First-principles data

[r²SCAN+rVV10] monoclinic GeTeCl2 [P21/m]: net moment = 0.00 μB per atom
[r2SCAN] orthorhombic ScCoSi3 [Cmmm]: net moment = 0.00 μB per atom
[strained cells' stresses (r²SCAN)] marcasite-type ruthenium ditelluride [Pnnm], temperature: 600, bands: hse06, carriers: electrons, doping: 19: longitudinal modulus, as AMSET was given it = 216 GPa
[HSE06] trigonal Mg2VO3 [P-3m1]: theoretical least direct gap = 3.48 eV
[PBE0] calcium oxide: theoretical band gap = 6.05 eV [lab value: band gap 7.0 eV (NaCl type, approximate value)]
[r2SCAN] rhombohedral Ti2NbCN2 [R3m]: net moment = 0.00 μB per atom
[r²SCAN+rVV10] orthorhombic K2BaHgSb2 [Pmc21]: bulk modulus = 24 GPa
[r2SCAN] monoclinic rubidium trimolybdate [C2/c]: net moment = 0.00 μB per atom